Simulation summary

NpOCl2 [Immm] was studied in r2SCAN+rVV10, where its per-atom electron population of the occupied Np(6d) states equals 1.4, its occupied Np 6d band center relative to the valence band maximum equals -3.99 eV, its per-atom electron population of the occupied Np(5f) states equals 3.9, its occupied Np 5f band center relative to the valence band maximum equals -0.95 eV, its per-atom electron population of the occupied O(2p) states equals 4.5 and its occupied O 2p band center relative to the valence band maximum equals -3.56 eV.

Within r2SCAN, V2MoAl [P4/mmm, #123] is found to have a reflectivity (450 nm) of 58 %, a reflectivity (550 nm) of 58 %, a reflectivity (633 nm) of 55 % and a reflectivity (650 nm) of 55 %.

ordered NbTe0.5Se1.5 [P-6m2, #187] was studied in r2SCAN+rVV10, where its ΔHf equals -0.9 eV per atom.

Within r2SCAN, Mg3In2Sn3 [Immm, #71] is found to have a closest In–In contact distance of 3.10 Å and a distance between the nearest magnesium and tin atoms of 3.10 Å.

Within r2SCAN, La3Cu3Ga [Cmcm, #63] is found to have a reflectivity (450 nm) of 54 %, a reflectivity (550 nm) of 63 %, a reflectivity (633 nm) of 63 % and a reflectivity (650 nm) of 63 %.

Within r2SCAN shifted to the HSE06 gap, Ca4TiN4 [P-1] is found to have a theoretical optical absorption onset relative to Eg of 0.46 eV, a threshold energy for direct absorption of 10 per micrometer of 3.19 eV, an absorption coefficient at 589 nm from direct transitions of 0.00 per μm and an ideal PCE at 0.5 μm absorber thickness (direct transitions only) of 5.3 %.

Ti3NiO [Cmcm, #63] was studied in r2SCAN, where its average Bader volume of Ti equals 11.1 Å³, its average Bader volume of Ni equals 19.9 Å³ and its average Bader volume of O equals 9.9 Å³.

Within r2SCAN, Zn2Ga4Al [R-3m] is found to have an unscreened free-carrier plasma energy ħω_p of 10.23 eV, an energy of the lowest plasmon mode of 13.66 eV, a localized surface plasmon resonance quality factor −ε1/ε2 at 633 nm of 3.2, a solar absorptance of an opaque sample of 8 %, a VLT (10 nm film) of 10 % and a hyperbolic bandwidth of 0.00 eV.